| Formula | Case | Theory | Remark | Infrared intensity (per cell, field normal to the surface) [km/mol] |
|---|---|---|---|---|
| α-cristobalite SiO2(101) with 4.9 single silanols per nm² | band of the torsion of OH bonded to Hf (the higher in wavenumber of 2 such; one mode per cell) at the reacting site before the step O-HfCl(OH)2* + H2O → O-Hf(OH)3* + HCl (earlier: HfCl4 binds at O-H and loses Cl as HCl, then H2O replaces the grafted group's Cl with OH, releasing HCl (twice)), 1.6 nm² cell | DFT (PBEsol) | not checked against measurements; less sure, as it couples to atoms that were held | 5.5 |